compound & space group & theory & stiffness matrix element C44 [GPa] & polycrystalline Poisson's ratio ν (Hill average) & polycrystalline longitudinal sound velocity [km s⁻¹] & shear sound speed (polycrystalline) [km s⁻¹] & Debye temperature from elastic constants [K] \\
\hline
CaHPZn & P6$_{3}$mc & MACE-MPA-0 (machine-learned potential) & 46.18 & 0.212 & 6.088 & 3.680 & 473.2 \\
STe$_{5}$Zn$_{6}$ & P3m1 & Stillinger-Weber (force field) & 22.46 & 0.329 & 4.258 & 2.150 & 239.8 \\
scandium lead vanadium oxide ScPb$_{2}$VO$_{6}$ & P4/mmm & PET-OMat-S (machine-learned potential) & 25.21 & 0.341 & 5.236 & 2.574 & 365.9 \\
Ti$_{2}$Mo$_{2}$Ru intermetallic & I4/mmm & MACE-MPA-0 (machine-learned potential) & 57.35 & 0.333 & 6.370 & 3.186 & 426.9 \\